First-principles data

Within transition-state theory on r2SCAN+rVV10 (no better than guessing on published processes), the initial uptake of Mo(CO)6 after the inhibitor butylamine (100 Pa; a layer with a one-molecule gap in each cell wherever it stays) on bare Mo(110) versus amorphous Si3N4 with surface densities of 4.3 nm⁻² NH2 and 4.3 nm⁻² NH (p_precursor = 10 Pa) (remark: this method missed its lab check on sticking probabilities; first steps on ideal surfaces, not a film's selectivity; one patch of a glass that a learned potential made; the slab has a lower form; this approach missed its lab check on selectivity; uptake on Si3N4 may be too low) is found to have a log10 of the uptake rate on Mo(110) over that on Si3N4 (150 °C) of -7.1.